gaseous Ir(cyclo[CH2CH2CHCHCH2CHCHCH])Cp by ωB97M-V//ωB97X-D3(BJ) => spin multiplicity M of the ground electronic state 2
gaseous MnCp(CO)(NH3), name: ammine(carbonyl)(cyclopentadienyl)manganese by ωB97M-V//ωB97X-D3(BJ) (remark: a ground state's spin is unsure) => spin multiplicity of the lowest electronic state 3
gaseous Ru(NH2)Cl3 by ωB97M-V//ωB97X-D3(BJ) => spin multiplicity M of the ground electronic state 1